Simulation summary

We ran HSE on HfAgSn2 (P4/mmm) (remark: doubtful: it includes the strain energy of another functional's geometry) and found that its E_form is -0.1 eV/atom.

When Sc2S3 (No. 15) is calculated with WC (remark: doubtful: it includes the strain energy of another functional's geometry), the E_form is -2.0 eV/atom. Experiment gives Sc2S3 (Fddd) a formation enthalpy of -1171.5 kJ/mol (298 K).

When AuAlTe2 (No. 122) is calculated with SevenNet-l3i5 (machine-learned potential), the E_form is -0.3 eV/atom.

When Y2VAsO8 (I-4m2) is calculated with GGA-PBEsol, the E_form is -2.8 eV/atom.

We ran DFT-LDA on InAl2P2As (No. 119) and found that its E_form is -0.4 eV/atom.

When TiAuGa (No. 216) is calculated with DFT-LDA, the E_form is -0.5 eV/atom.

When In2AlSbAs2 (No. 156) is calculated with mBEEF (remark: doubtful: it includes the strain energy of another functional's geometry), the E_form is -0.3 eV/atom.

When In5AlP4Sb2 (P3m1) is calculated with r²SCAN, the E_form is -0.3 eV/atom.

We ran PET-OMat-S (machine-learned potential) on V2Ni4AlGa5 (No. 139) and found that its E_form is -0.3 eV/atom.

When InTaO4 (F-43m) is calculated with GGA-PBEsol, the E_form is -2.2 eV/atom.

We ran DFT-LDA on Sn7Ge9 (No. 156) (remark: doubtful: it includes the strain energy of another functional's geometry) and found that its E_form is 0.1 eV/atom.

When Br4I3Cl (No. 44) is calculated with HSE06+D3(BJ) (remark: doubtful: it relaxed to a cell whose proportions differ from the given one's by over 8%), the E_form is -0.3 eV/atom.

When SrYSn4 (No. 119) is calculated with OFR2, the E_form is -0.4 eV/atom.

When ZnAsInS4 (Imma) is calculated with GGA-PBEsol, the E_form is -0.5 eV/atom.

We ran HSE on MgCu5 (P6/mmm) and found that its E_form is 0.0 eV/atom.

When AlGa3SiO8 (No. 8) is calculated with r²SCAN, the E_form is -2.5 eV/atom.

We ran MS2 on ScWV4 (No. 216) (remark: doubtful: it includes the strain energy of another functional's geometry) and found that its E_form is 0.2 eV/atom.

When SrSn2S3 (No. 139) is calculated with r²SCAN, the E_form is -1.1 eV/atom.

We ran GGA-PBEsol on Sn4SeTe3 (Pmmm) and found that its E_form is -0.3 eV/atom.

When HfZr2Ti3Nb3Pd3 (No. 35) is calculated with r²SCAN, the E_form is -0.3 eV/atom.

When Cs2Mg2PAs (P4mm) is calculated with DFT-LDA (remark: doubtful: it includes the strain energy of another functional's geometry), the E_form is -0.8 eV/atom.

We ran GGA-PBEsol on Cd3Zn3O2Te4 (No. 8) and found that its E_form is -0.5 eV/atom.

When TiNbCN (No. 25) is calculated with GGA-PBEsol, the E_form is -0.8 eV/atom.

We ran HSE on Li2Ga2SSe3 (No. 5) and found that its E_form is -1.1 eV/atom.